First-principles data

ωB97X-D3(BJ) predicts that the pre-reaction complex of the gas-phase ligand exchange Pt(CH<sub>2</sub>CHCH<sub>2</sub>)<sub>2</sub> + BH<sub>3</sub> → PtH(CH<sub>2</sub>CHCH<sub>2</sub>) + BH<sub>2</sub>CH<sub>2</sub>CHCH<sub>2</sub> (singlet) has a d(B–C) for the bond formed by the reaction of 3.13 Å and a bond order (Mayer) of the B–C bond formed on going from reactants to products of 0.02.
ωB97X-D3(BJ) predicts that the gas-phase ligand exchange B(CH3)3 + Si(CH3)3(N(CH3)2) → B(CH3)2(N(CH3)2) + Si(CH3)4 has a B–C bond distance (reacting bond, first reactant) of 1.58 Å, a first-reactant Mayer bond order for the B–C bond that undergoes reaction of 1.19, a first reactant's Hirshfeld charge on boron of 0.20 e, a length of the silicon–nitrogen bond that reacts in the second reactant of 1.74 Å, a Mayer bond order of the second reactant's reacting silicon–nitrogen bond of 1.07 and a Hirshfeld charge of the silicon atom in the second reactant of 0.41 e.